Formula  Case  Theory  Remark  Result
post-abstraction complex for TiBr$_{4}$ + SiCl$_{3}$ → TiBr$_{3}$ + SiBrCl$_{3}$ (gas phase)  multiplicity = 2  r2SCAN-D4//ωB97X-D3(BJ)  not checked against measurements  ΔH(298 K) relative to separated reactants -55.8 kJ mol⁻¹
aqueous-phase reaction of Si(OH)$_{2}$F-OH with F⁻ that breaks the Si–O bond  3 additional explicit H₂O, etchant at 1 mol L⁻¹, associative reaction path  ωB97M-V/C-PCM//B3LYP-D4  this method missed its lab check; the change with temperature is unreliable  log10 of the per-bond transition state theory rate in s⁻¹ at 80 °C in 1 M etchant 1.6
lone Cu adatom on a suspended 1H-MoS$_{2}$ sheet, one layer thick, strained 2% in biaxial tension, with two nearest S vacancies on opposite surfaces  -  r2SCAN+rVV10  not checked against measurements  ΔE‡ for passage through the sheet, relative to the landing site 1.87 eV
α-cristobalite SiO2(101) with 4.9 single silanols per nm²  reaction O-SiMe2(NMe2)* + H2 → O-SiHMe2* + HNMe2 (co-reactant's ligand exchange; following O-H* + SiMe2(NMe2)2 → O-SiMe2(NMe2)* + HNMe2; the grafted Si is bonded to one O of the surface), 1.63 nm² cell  r2SCAN+rVV10  this method missed its lab check on barriers  activation energy from the adsorbed state 2.10 eV; transition state energy with respect to the isolated reactants 2.03 eV; E$_{a}$,rev (from adsorbed products) 1.26 eV
CHCHC(a) → C$_{2}$H$_{2}$(a) + C(a) on the Si-terminated (111) face of the C54 polymorph of TiSi$_{2}$  -  rev-vdW-DF2  this method missed its lab check; the saddle has no imaginary mode on a rigid slab  intrinsic activation energy of the surface step, from the adsorbed reactant 1.21 eV
atomic F adsorbed on bare TiN(100)  coverage 0.86 per nm²  rev-vdW-DF2  the same calculation in r2SCAN+rVV10 missed its lab check  adsorbate binding energy E$_{b}$ (more negative = stronger binding) -5.53 eV; E$_{ads}$ (vs. ½ F$_{2}$) -4.35 eV
gaseous RuHF3⁻  quartet, anion of: trifluorohydridoruthenium  B2GP-PLYP-D3(BJ)//ωB97X-D3(BJ)  -  electronic energy of the S = 1/2 state relative to the S = 3/2 state 0.49 eV
CeCo4B4-type Rh$_{4}$YB$_{4}$  r2SCAN-relaxed structure  DFT-PBEsol  -  average carrier speed at the Fermi level 3.71 ×10⁵ m/s
He + Sb system (two neutral atoms in free space)  zero of energy at infinitely separated atoms, lowest electronic state obtained  scalar-relativistic CCSD(T)  not checked against measurements  pair potential V(r) at r = 2.4 Å 0.479 eV; pair potential V(r) at r = 2.6 Å 0.267 eV; pair potential V(r) at r = 2.8 Å 0.145 eV; pair potential V(r) at r = 3 Å 0.076 eV; pair potential V(r) at r = 3.25 Å 0.032 eV
(411) twin boundary in rutile SnO2  -  DFT-PBEsol  not checked against measurements; a lower structure may exist; the cut leaves faces that lie above the crystal's plain ones  work of separation of the interface 1.62 J/m2
Ge dangling bond (backed by three O) with added F near the interface of nitrided GeO2 on Ge(001)  5.1 angstroms inside the GeO$_{2}$ (amorphous) from interface 1  DFT (r2SCAN)  one site in one model; shallow levels aren't counted; a lower structure may be missing  equilibrium charge state for any Fermi level position in the Ge gap 0.00 e
one Rh atom on free-standing monolayer h-BN with a six-atom hole (one ring)  -  r2SCAN+rVV10  not checked against measurements; the atom falls into the opening, which then holds it; leaving the opening costs more  ΔE‡ for passage through the sheet, relative to the landing site 0.00 eV